Computed values

DFT-r2SCAN gives the (0001) surface of Li2Sm2Zn15 (R-3m, rhombohedral) (remark: on the SmZn3 side of (0001), next to Sm and Zn) a dissociation barrier of adsorbed H2 (r2SCAN) of 0.36 eV, a r2SCAN H2(g) dissociative chemisorption barrier of 0.17 eV, a dissociative chemisorption energy of H2 with fragments on neighbouring sites at the r²SCAN level of -0.75 eV and an energy of the H2 dissociation transition state with the r2SCAN functional of 0.17 eV.
DFT-r2SCAN predicts that the (11-22) surface of Zr2O (P312, trigonal) (remark: on (11−22), next to Zr) has a dissociation barrier of adsorbed H2 (r2SCAN) of 0.10 eV, a dissociative chemisorption energy of H2 with fragments on neighbouring sites at the r²SCAN level of -1.74 eV and an energy of the H2 dissociation transition state with the r2SCAN functional of -0.37 eV.
DFT-r2SCAN predicts that the (31-2) surface of Hf3Zr2N4 (C2/m, monoclinic) (remark: on (31−2), next to Hf) has a dissociation barrier of adsorbed H2 (r2SCAN) of 0.41 eV, a r2SCAN H2(g) dissociative chemisorption barrier of 0.163 eV and an energy of the H2 dissociation transition state with the r2SCAN functional of 0.16 eV.
DFT-r2SCAN predicts that the (010) surface of potassium tetrachromate (Pc, monoclinic) (remark: on (010), next to K and O) has a dissociation barrier of adsorbed H2 (r2SCAN) of 1.52 eV, a r2SCAN H2(g) dissociative chemisorption barrier of 1.465 eV and an energy of the H2 dissociation transition state with the r2SCAN functional of 1.46 eV.
DFT-r2SCAN predicts that the (11-20) surface of AgCuGa2O4 (P-6m2) (remark: on (11−20), next to Ag and O) has a dissociation barrier of adsorbed H2 (r2SCAN) of 0.71 eV, a r2SCAN H2(g) dissociative chemisorption barrier of 0.605 eV and an energy of the H2 dissociation transition state with the r2SCAN functional of 0.61 eV.
DFT-r2SCAN gives the (100) surface of TiSnO4 (Cmmm, orthorhombic) (remark: on (100), nearest to O and Ti) a dissociation barrier of adsorbed H2 (r2SCAN) of 0.22 eV and an energy of the H2 dissociation transition state with the r2SCAN functional of -0.04 eV.
DFT-r2SCAN predicts that the (131) surface of CaMg4Zn2 (Cmmm, orthorhombic) (remark: on (131), next to Ca, Mg and Zn) has a dissociation barrier of adsorbed H2 (r2SCAN) of 0.55 eV, a r2SCAN H2(g) dissociative chemisorption barrier of 0.466 eV, a dissociative chemisorption energy of H2 with fragments on neighbouring sites at the r²SCAN level of -0.30 eV and an energy of the H2 dissociation transition state with the r2SCAN functional of 0.47 eV.
DFT-r2SCAN gives the (100) surface of Ca3Ti2O7 (Cmc2_1, orthorhombic) (remark: on (100), nearest to Ca and O) a dissociation barrier of adsorbed H2 (r2SCAN) of 0.19 eV, a r2SCAN H2(g) dissociative chemisorption barrier of 0.079 eV and an energy of the H2 dissociation transition state with the r2SCAN functional of 0.08 eV.